Calculated properties

1. low-density amorphous InGaZnO4 (5.53 g/cm³), O atom (bonded to 2 In and 1 Zn; 3.09 Å from the defect) at an O vacancy holding one H (charge +1; as H on metal; the missing O was bonded to 4 In; nearest metals In at 2.2 Å, In at 2.3 Å, In at 2.5 Å, In at 2.5 Å and Ga at 3.5 Å): r²SCAN (remark: not checked against measurements; a learned potential made the glass; without the cell's charged background, about 0.2 eV higher per unit of positive charge; with the core hole its sign may differ) initial-state O 1s core-level shift (CLS) from the mean O binding energy in the defect-free film -0.20 eV, O 1s BE shift (initial state only, same atom, defective minus pristine) 0.20 eV